Simulation summary

crystal; space group; case; method; remark; result
bare Mo(110) against amorphous Si3N4 having 4.3 NH2 and 4.3 NH sites per nm²; -; "initial uptake of MoO2Br2 after the inhibitor acetylacetone (enol) (100 Pa; a layer with a one-molecule gap in each cell wherever it stays), precursor at 10 Pa"; transition-state theory on optB88-vdW//r²SCAN+rVV10 (no better than guessing on published processes); "r2SCAN+rVV10 missed its lab check on sticking probabilities; first steps on ideal surfaces, not a film's selectivity; one patch of a glass that a learned potential made; the slab has a lower form; this approach missed its lab check on selectivity; uptake on Mo(110) may be too high"; "log10 of the relative uptake rate on Mo(110) versus Si3N4 at 250 °C 6.3; log10 of the relative uptake rate on Mo(110) versus Si3N4 at 400 °C 5.6; log10 of the relative uptake rate on Mo(110) versus Si3N4 at 550 °C 5.2"
polar Pca2₁ ZrO2 with cation-site fractions of 3.12% Ba and 6.25% Nb; -; stress-free, one quasi-random Zr29Nb2BaO64 cell; r²SCAN+rVV10; not checked against measurements; "lattice constant a 5.288 Å; unit-cell edge b 5.077 Å; unit-cell parameter c 5.101 Å"
amorphous multicomponent oxide with In, Ga and Zn cations in a mole ratio of 1:2:1; -; "Ga atom (bonded to 5 O; to 4 O without the defect; 3.28 Å from the defect) at an O vacancy holding one H (charge +1; as H on metal; the missing O was bonded to 3 Ga; nearest metals Ga at 1.7 Å, Ga at 2.7 Å, Zn at 3.2 Å, Ga at 3.3 Å and Zn at 3.5 Å)"; HSE06 on r²SCAN geometries; "such values missed their lab check; a learned potential made the glass"; ⁷¹Ga C_Q 23.0 MHz
BN; F-43m; Sb on B's site, charge +2, no free-carrier scattering, 1e20 defects/cm³; r²SCAN + T-matrix and Boltzmann transport; "this method missed its lab check on dopants that give free carriers; the defect's scattering is probably a little low"; "average defect scattering rate of 3 THz phonons from the force-constant difference alone 0.17 ns⁻¹; average defect scattering rate of 4 THz phonons from the force-constant difference alone 0.58 ns⁻¹; average defect scattering rate of 6 THz phonons from the force-constant difference alone 3.6 ns⁻¹; average defect scattering rate of 8 THz phonons from the force-constant difference alone 15 ns⁻¹; average defect scattering rate of 12 THz phonons from the force-constant difference alone 160 ns⁻¹; average defect scattering rate of 16 THz phonons from the force-constant difference alone 130 ns⁻¹"
S substituting for Ti at the coincidence interface of C54 TiSi2(001) with Si-terminated 3C-SiC(111); -; most stable site, one solute atom per 0.59 nm², matched at 3:7 surface cells, rotated by 10.7°, SiC strained by 1.6% and 1%, with a the shortest axis and c the longest; r2SCAN meta-GGA; an idealized interface, with no sites tried inside the SiC; "shortest S–Si interatomic distance involving the solute 2.43 Å; shortest S–Ti interatomic distance involving the solute 2.48 Å; shortest S–C interatomic distance involving the solute 3.22 Å; q_Bader of the S solute -1.17 e; V_Voronoi of the S solute 15.4 Å^3"
intermediate minimum on the potential energy surface for the gas-phase ligand exchange NbF5 + TiCl4 → NbClF4 + TiCl3F; -; singlet, with both the old and the new bonds; ωB97X-D3(BJ); -; "molar entropy at 298 K and 1 bar referenced to the isolated reactants -154.9 J/(mol K); sum of Hirshfeld charges on the atoms of the first reactant -0.03 e"
gas-phase reaction RhCp(CO)(py) → RhCp(CO) + pyridine; -; py: pyridine; PBE0-D3(BJ); -; "Rh-N bond length to the leaving ligand in the reactant 2.069 Å; total Wiberg-Mayer bond index to the leaving ligand 0.42; relaxed bond force constant k_relaxed for the bond that dissociates 161 N/m; Bader fragment charge of the leaving ligand before dissociation 0.09 e; electronic dissociation energy to unrelaxed fragments 161 kJ mol⁻¹"
bare Si(100) p(2x2) slab with tilted dimers; -; one impact of a neutral 25 eV Ar atom, incident along the normal, on a line that passes 1.79 Å from Si at the top and 0.84 Å from Si 1.4 Å below the top, slab at 0 K, depths below the host's highest atom, negative above it; r²SCAN molecular dynamics; one trajectory, not a mean; "E_kin of the slab at 36.9 fs 3.33 eV; E_kin of the slab at 40.2 fs 4.78 eV; E_kin of the slab at 78.7 fs 10.98 eV; E_kin of the slab at 180.7 fs 6.50 eV; E_kin of the slab at 297.7 fs 7.41 eV; E_kin of the slab at 378.7 fs 9.00 eV"
the reaction AlHI2* → AlI2* + H* on Cu(111); -; -; RPBE//rev-vdW-DF2; -; "reaction barrier measured from the adsorbed reactant 0.01 eV; transition-state level on the energy profile, with the gas-phase reactant as zero -0.91 eV"
O/GaN(10-10) (single adatom, bare surface); -; -; transition-state theory on rev-vdW-DF2 with r²SCAN+rVV10's prefactor; the same calculation in r2SCAN+rVV10 missed its lab check on barriers; "per-path rate constant for hopping in the direction with the second-lowest barrier at 25 °C 9.3e-11 s⁻¹; per-path rate constant for hopping in the direction with the second-lowest barrier at 100 °C 4.4e-06 s⁻¹; per-path rate constant for hopping in the direction with the second-lowest barrier at 250 °C 0.98 s⁻¹; per-path rate constant for hopping in the direction with the second-lowest barrier at 400 °C 910 s⁻¹"
a-InGaO (In:Ga = 2:1); -; "O atom (bonded to 3 In and 1 Ga; 3.60 Å from the defect) at interstitial H (charge -1; as a hydroxyl; nearest metals Ga at 2.4 Å, In at 2.5 Å, Ga at 2.6 Å, In at 2.6 Å and In at 2.7 Å)"; LAK on r²SCAN geometries; "such values missed their lab check; a learned potential made the glass; metals trap two of the electrons, and in HSE06 such forms are almost never as stable as charge +1"; C_Q(¹⁷O) 1.48 MHz
intralayer Se interstitial in free-standing monolayer 2H-WSe2; -; -; rev-vdW-DF2; "the same atoms are lower as another defect; such values missed their lab check"; "(0/-) level relative to the valence band maximum 1.56 eV; (0/-) level's depth below the conduction band minimum 0.04 eV; (0/-1) charge transition level relative to the vacuum level -3.76 eV"
the gas-phase dissociative electron attachment e⁻ + Al(CF3)Cl2 → AlCl2⁻ + CF3; -; -; r²SCAN-D4//ωB97X-D3(BJ); not checked against measurements; thermochemical threshold at 0 K 0.89 eV
zb-GaN:Lu with Lu on 16.7% of cation sites; -; stress-free, one quasi-random Ga40Lu8N48 cell; r²SCAN+rVV10; not checked against measurements; energy relative to the wurtzite phase 39.4 meV per formula unit
electron-impact ion-pair formation from gas-phase SiHI2 giving SiHI⁺ and I⁻; -; -; B2GP-PLYP-D3(BJ)//ωB97X-D3(BJ); not checked against measurements; thermochemical threshold at 0 K 7.70 eV
one additional H atom incorporated in an amorphous Ta2N matrix; -; in one cell, at the most stable site, with nearby atoms Ta 1.98, Ta 2.00, Ta 2.00 Å away, without zero-point energy; RPBE on rescaled r²SCAN geometries; "not checked against measurements; a learned potential made the glass"; solution energy E_sol at the lowest-energy site (per atom, referenced to H2 gas) -0.49 eV